Computed values

hydroxylated α-cristobalite SiO₂(101) (single silanols, 4.9 OH/nm²), O atom (bonded to O and Si of the surface) of adsorbed atomic O, at a coverage of 0.61/nm² / PBEsol ΔSCF on r2SCAN+rVV10 geometries (remark: not checked against measurements; at best metastable, as a reacted form is lower; a bond of the surface opens; less sure, as electrons probably drifted into a level that the hole pulls down) / core-level O 1s binding-energy shift (relative to O bonded to 2 H in gaseous H2O): -1.04 eV
Co_6 cluster on the clean m-HfO₂(1̄11) surface, lowest-energy structure found, unreacted with the surface / r2SCAN+rVV10 (remark: this method missed its lab check) / binding energy per atom against free atoms (positive if bound): 3.29 eV / energy to split into adsorbed clusters of 4 and 2 atoms: 2.00 eV / energy to split into adsorbed clusters of 3 and 3 atoms: 1.86 eV